At the r2SCAN level, Mn substituting for Si at the coincidence interface of C54 TiSi2(001) with Ti-terminated TiN(111) (substituting for Si 1.3 Å from the interface plane, one solute atom per 1.38 nm², matched at 7:19 surface cells, rotated by 4.2°, TiN strained by -3.1% and -3.6%, with a the shortest axis and c the longest) (remark: not checked against measurements; an idealized interface, with no sites tried inside the TiN; may depend strongly on the coverage; the host has moments that may be an artifact; the interface was relaxed in a higher electronic state; the solute relaxes over 1 Å off that site) shows a ΔE$_{seg}$ from a substitutional site in bulk TiSi$_2$ (negative = attractive) of -1.28 eV.

At the RPBE level, Mg replacing Si at the (131) twin boundary in C54-phase TiSi$_2$ (1 solute atom per 0.73 nm², axes chosen with a < b < c) (remark: not checked against measurements) shows a lowest segregation energy, referenced to a substitutional site in bulk TiSi$_2$ (negative values favour segregation) of -0.65 eV.

According to PBEsol, Mn substituting for Ti at the coincidence interface of C54 TiSi2(001) with Si-terminated 3C-SiC(111) (one solute atom per 0.59 nm², matched at 3:7 surface cells, rotated by 10.7°, SiC strained by 1.6% and 1%, with a the shortest axis and c the longest) (remark: not checked against measurements; an idealized interface, with no sites tried inside the SiC) has a lowest segregation energy, referenced to a substitutional site in bulk TiSi$_2$ (negative values favour segregation) of -0.62 eV.